Simulation summary

r²SCAN predicts that ordered HgSe0.6Te0.4 in Imm2 has a formation energy from the elements of -0.2 eV atom⁻¹.
PET-OMat-S (machine-learned potential) gives AuS in P21/c an average volume per atom of 21 Å³ per atom.
r²SCAN predicts that SrCoZn3 in Pm-3m (at 15 GPa) has an average volume per atom of 17 Å³ per atom.
HSE predicts that GaScO3 in R-3 (fixed ScAlO3 cell) has a calculated direct gap Eg,dir of 6.725 eV.
MACE-MPA-0 (machine-learned potential) gives Sc4RuPd2Zn in R-3m (remark: without LO-TO splitting) a highest Γ-point phonon frequency of 223 1/cm.
r²SCAN predicts that Cs2SiF6 in Fm-3m has an electron effective mass of 0.52 m_0.
r²SCAN gives Ta15Ti in Pm-3m a D_calc of 15.93 g/cm³, an average nearest-neighbour interatomic distance of 2.857 angstrom, a lattice parameter a of 6.604 angstrom and a mean distance d_avg of the 8 nearest atoms from the Ta site of 2.859 angstrom.
mBJ predicts that La3AlO6 in R-3 (at 9 GPa) has a directional harmonic mean hole mass ⟨1/mh*⟩⁻¹ of 1.443 m_0.
LDA predicts that A15 Ta3Sb (remark: doubtful: the average over energy may be far from the value at the Fermi level itself, and can even change the other way) has a density of states within about 0.2 eV of the Fermi energy of 0.386 states/eV per atom.
LDA predicts that CrB-type ScSi (+1% isotropic strain within the (100) plane) has a density of states within about 0.2 eV of the Fermi energy of 0.569 states/eV per atom and a Fermi-surface average of vF of 3.993 10⁵ m/s.
PET-OMat-S (machine-learned potential) gives ReNb4 in I4/m (remark: without LO-TO splitting) a highest Γ-point phonon frequency of 240 1/cm.
SG4 predicts that W8Ti in I4/mmm has an average volume per atom of 16 Å³ per atom.